## bare hexagonal La2O3(0001), I atom (in H2ISi; bonded to Si, and to La of the surface) of reacted SiH2I2 (split into H2ISi (on La and O) and I (on La)), coverage 0.83 per nm²
r2SCAN ΔSCF on r2SCAN+rVV10 geometries results
remark: not checked against measurements; other products may be lower
initial-state part of the I 3d5/2 shift (relative to I bonded to Si in gaseous SiH2I2): -0.49 eV